At the PBEsol on r2SCAN geometries level, the I2 stacking fault on (0001) in a random wurtzite Al0.833Y0.167N alloy (without segregation) (remark: the same calculation in r2SCAN missed its lab check; one plane may not have kept its fault) shows a fault energy of 312 mJ/m².
According to PBEsol on HSE06 geometries, an As dangling bond (backed by one Al, one Ga and one In) (charge -1; 0.8 Å into the In0.5Ga0.5As from the interface; nearest its centre are As at 0.0 Å, Ga at 2.5 Å and Al at 2.5 Å) in a stack of Al2O3/As-terminated In0.5Ga0.5As(001) (remark: atoms' shifts narrowly missed their lab check; one small model of the interface; the alloy is an ordered stand-in) has an initial-state As 3d binding-energy shift caused by the defect (one atom 4.0 Å from the defect's centre) of -0.22 eV, an initial-state Al 2p binding-energy shift caused by the defect (one atom 4.0 Å from the defect's centre) of -0.18 eV, an initial-state Al 2p binding-energy shift caused by the defect (one atom 4.1 Å from the defect's centre) of -0.18 eV, an initial-state O 1s binding-energy shift caused by the defect (one atom 4.1 Å from the defect's centre) of -0.26 eV and an initial-state As 3d binding-energy shift caused by the defect (one atom 4.1 Å from the defect's centre) of -0.25 eV.
At the DFT (r2SCAN) level, interstitial N in Rh (space group Fm-3m) (108-site supercell) shows a Bader charge of N of -0.88 e, a shortest N-Rh distance of 2.01 Å, a coordination number of N of 6, a relaxation volume of 8.7 Å³ and an isotropic value of the elastic dipole tensor of 15.2 eV.
At the HISS level, Sc on Si's site in diamond cubic Si (space group Fd-3m) (net spin 0 μB at charge +1 and 1 μB at charge 0, in a metastable form at charge +1) (remark: such values missed their lab check) shows a vertical emission energy if radiative (electron capture at charge +1) of 1.16 eV and a vertical photoionization energy (hole release from charge +1) of 0.26 eV.
At the hybrid DFT (HSE06) level, Sr on Al's site in wurtzite AlN (space group P63mc) (in its lowest form at each charge) (remark: not checked against measurements) shows a relaxation volume (charge -1, Fermi level at the valence band top) of 16.9 Å³, a relaxation volume (charge -1, Fermi level at the conduction band bottom) of 9.9 Å³, a slope of the formation energy with tensile biaxial strain in the (001) plane (charge -1, Fermi level at the valence band top) of -467 meV/% and a slope of the formation energy with tensile strain under uniaxial stress along [100] (charge -1, Fermi level at the valence band top) of -166 meV/%.
At the r2SCAN+rVV10 level, Pca2₁ HfO2 with 3.12% Mg on cation sites, compensated by vacancies on 1.56% of O sites ((111) thin film, in-plane biaxial strain +1%, one Hf31MgO63 quasirandom supercell, homogeneous ferroelectric switching with the path passing through the tetragonal polymorph) (remark: the tetragonal structure is distorted) shows a volume per cation site (at the transition state) of 33.36 Å³ and a computed band gap (at the transition state) of 4.8 eV.
According to r2SCAN with HSE06 band edges, Si on Sc's site in ScAl7N8 (space group Cm) (an ordered alloy) (remark: a further charge may be stable; this method missed its lab check) has a highest stable charge of 1 e and a lowest stable charge of 0.00 e.
At the one-shot HSE06 on r2SCAN+rVV10 orbitals and geometries level, a free-standing (101) film of 6 cation layers cut from tetragonal (P42/nmc) Hf0.5Zr0.5O2 (indexed on a 3.6 × 3.6 × 5.2 Å cell, Hf and Zr in alternate planes, bare, doped with 1 La for Hf and 1 interstitial H per 45 Å² cell, dopants in the second cation layer) (remark: the same calculation in r2SCAN+rVV10 missed its lab check; the doped film is only metastable; the doped film is only metastable with the dopants in the middle) shows a segregation energy from the film's middle (negative if favorable) of -0.410 eV per La.
According to r2SCAN-D4//ωB97X-D3(BJ), the gas-phase dissociation ZnCl(hfac) → ZnCl + hfac (hfac: hexafluoroacetylacetonato) (remark: not checked against measurements) has a bond dissociation energy at 0 K of 4.20 eV.
At the r2SCAN+rVV10 level, free-standing monolayer 1H-MoS2 with two S vacancies, one in each face and as close as they can be (in a periodic sheet of 79 atoms) shows a highest filled level relative to the vacuum of -6.07 eV and a lowest empty level relative to the vacuum of -4.88 eV.
At the r2SCAN on HSE06 geometries level, Fe on Si's site in 4H-SiC (space group P63mc) (4H polytype, charge 0, spin 2, on the hexagonal site of Si, about Cs symmetry, nucleus: Si with 4 C at 1.88 to 1.90 Å, 3.07 Å from the atom with the most spin, mean of 2 alike) (remark: the isotropic part lacks core polarization) shows an isotropic ²⁹Si hyperfine coupling a of -8.22 MHz and an axial ²⁹Si hyperfine coupling b (A∥ = a + 2b) of -0.51 MHz.
According to detailed balance with unit sticking on optB88-vdW//rev-vdW-DF2, adsorbed MoOCl2 on Si-terminated Mo3Si(110) (remark: the same calculation in rev-vdW-DF2 missed its lab check on binding energies; some starts fell apart, so it may be short-lived) has a log10 of the desorption rate constant in s⁻¹ (200 °C) of -20.6, a log10 of the desorption rate constant in s⁻¹ (300 °C) of -13.7 and a log10 of the desorption rate constant in s⁻¹ (400 °C) of -8.9.
According to ωB97M-V/C-PCM//B3LYP-D4, the aqueous oxidation of the Ge-H bond of GeH(GeH3)2-H (a cluster model of germanium) by HO2⁻ (6 further explicit waters, etchant at 1 mol/L, one-step oxidation) (remark: this method missed its lab check; the change with temperature is unreliable; probably too high, as this functional overestimates saddles with a long O-O bond; ωB97M-V's barriers for Ge and SiGe are far above those from measured etch rates) has a log10 of the Eyring rate per bond in s⁻¹ (80 °C, 1 mol/L of etchant) of -10.5.
According to DFT (r2SCAN), polar orthorhombic (Pca21) HfO2 with In on 12.5% of the cation sites and Ta on 12.5% of the cation sites (stress-free, one quasi-random Hf24In4Ta4O64 cell) (remark: not checked against measurements) has a Hill bulk modulus of 195 GPa and a Hill shear modulus of 107 GPa.
At the transition-state theory on HSE06-D3(BJ)//r2SCAN+rVV10 level, the reaction RuO4 → RuO4 (which only trades O with the surface, and is left with no bond to it) on amorphous SiO2 with 4.1 Si-CH3 groups/nm² (10 Pa gas pressure, 1.45 nm² cell) (remark: r2SCAN+rVV10 missed its lab check on sticking probabilities; a lower path may exist; a lower, reacted state exists; a product has no bond to the surface, and might desorb; may include the release of crowding strain; one patch of a glass that a learned potential made; other bonds change too; the saddle may be that of another motion; the slab may have a lower form; with estimated vibrations) shows a log10 of the net rate per site in s⁻¹, ignoring competing reactions (150 °C) of -24.5, a log10 of the net rate per site in s⁻¹, ignoring competing reactions (250 °C) of -19.8, a log10 of the net rate per site in s⁻¹, ignoring competing reactions (350 °C) of -16.5 and a log10 of the net rate per site in s⁻¹, ignoring competing reactions (450 °C) of -14.2.
At the a collision-limit estimate on CCSD(T)//PBE0-D3(BJ) level, the gas-phase reaction BCl(NMe2)2 → BCl(NMe2) + NMe2 (remark: not checked against measurements) shows a log10 of an upper bound on the high-pressure rate constant in s⁻¹ (200 °C) of -30.9, a log10 of an upper bound on the high-pressure rate constant in s⁻¹ (300 °C) of -22.0 and a log10 of an upper bound on the high-pressure rate constant in s⁻¹ (400 °C) of -15.8.
According to DFT (r2SCAN), Sr-doped, O-deficient tetragonal Hf0.5Zr0.5O2 (P42/nmc) with Sr on 9.38% of cation sites and compensating vacancies on 4.69% of O sites (fully relaxed Zr15Hf14Sr3O61 supercell, one special quasi-random structure) (remark: not checked against measurements; the tetragonal cell is distorted, and is tetragonal only on average; nearer to cubic than to tetragonal) has a shortest edge of the pseudocubic cell of 5.138 Å, a middle edge of the pseudocubic cell of 5.154 Å and a longest edge of the pseudocubic cell of 5.166 Å.
According to ωB97M-V//ωB97X-D3(BJ), the gas-phase DEA channel YH2(NH2) + e⁻ → YH2 + NH2⁻ (remark: not checked against measurements) has a thermochemical threshold energy at 0 K of 3.74 eV.
At the r2SCAN+rVV10 level, Al adatom on free-standing 1H-WSe2 monolayer with a WSe_6 vacancy, one W removed with all six nearest Se (remark: this method missed its lab check; the empty opening is metastable) shows a binding energy (at its deepest site, against the free atom, positive if bound) of 6.33 eV, an energy relative to bulk Al (at its deepest site) of -2.59 eV and an energy relative to an adatom on the pristine sheet (at its deepest site) of -5.38 eV.
At the DFT (r2SCAN) level, the silver interstitial in monoclinic hafnia (space group P21/c) (N↑ − N↓ equivalent to 0 μB at q = +3 and 1 μB at q = +2) (remark: the host also self-traps holes; such barriers missed their lab check, and real ones can be far lower) shows a classical capture barrier from the configuration-coordinate curves (hole capture at charge +2) of 0.04 eV and a Marcus capture barrier (hole capture at charge +2) of 0.04 eV.
At the HSE06 on r2SCAN+rVV10 geometries level, a slab model of the orthorhombic Pca21 Hf0.5Zr0.5O2 (010) surface (free-standing, 6 cation layers) (c-axis polarization, alternating hafnium and zirconium planes, HCl uptake of 2 per 27 Å² per side) (remark: not checked against measurements) shows a surface energy (mean of both faces, relative to the crystal and free HCl at 0 K) of -0.2 J/m², an energy relative to the bulk monoclinic (P21/c) phase and free HCl at 0 K of 20.0 meV per cation, an energy of the crystal that it was cut from relative to the bulk monoclinic (P21/c) phase of 66.5 meV per cation and an energy change from the bare film (per HCl taken up, negative if favorable) of -1.655 eV.
At the r2SCAN + Landauer transport level, Al substituting for Ti at the (011) twin boundary in C54 TiSi2 (0.88 solute atoms per nm², with a the shortest axis and c the longest) (remark: this method missed its lab check on pure metals' clean boundaries; may not be converged) shows a specific resistance added to the clean boundary's of 0.239 fΩ m², a specific resistance of 1.07 fΩ m², a mean electron reflection probability of 39.5 % and a Landauer conductance per area of 0.3703 ×10¹⁵ S/m².
At the r2SCAN+rVV10 with PBEsol's Born charges and ε∞ level, the Ruddlesden-Popper phase Sr2TiO4 with 2 K-for-Sr and 2 Ta-for-Ti substitutions per 4 formula units (lowest arrangement found, stress-free, space group P4mm, the ideal Ruddlesden-Popper cell's axes a ≤ b, single domain at 0 K and fixed strain) (remark: this method missed its lab check; functionals disagree on whether it's polar; the cell is polar, so this may be a frozen ferroelectric's response) shows a permittivity between fields of ±1 MV/cm (along b) of 87.2, a polarization induced by 1 MV/cm (along b) of 7.63 μC/cm² and an energy density stored at 1 MV/cm (along b) of 3.15 J/cm³.
According to r2SCAN+rVV10, cation–anion codoped Pca2₁ ZrO2 (La on 12.5% of cation sites, F on 6.25% of anion sites) (zero external stress, single Zr28La4O60F4 SQS cell, concerted ferroelectric switching via tetragonal geometry) has a mean travel of the anions relative to the cations of 0.510 Å and an effective charge of an anion over its travel of -1.84 e.